amorphous InGaZnO4 with 6.9 OH per nm², surface O atom (bonded to Ga and In, and to Ti of the adsorbate; 0.4 Å below the adsorbate-free surface's top heavy atom) beside the adsorbed product of the step O-Ti(NMe2)3* + H2O → O-Ti(NMe2)2(OH)* + HNMe2 (earlier: Ti(NMe2)4 binds at O-H and loses NMe2 as HNMe2), coverage 0.86 per nm² | r²SCAN+rVV10 (remark: one small patch, and a learned potential made the glass; the surface is metastable, as it has a lower form; the product may have lower forms) | bond length O-Ga: 1.92 Å | bond length O-In: 2.06 Å | bond length O-Ti (to the adsorbate): 1.99 Å